First-principles data

According to DFT (r2SCAN), Ag3 Nb1 Te4 in P4̄3m has a net magnetic moment μ of 0.00 μB/atom.

At the r2SCAN+U level, Ca4 Fe1 O5 in R3̄m shows a ΔHf of -2.90 eV per atom.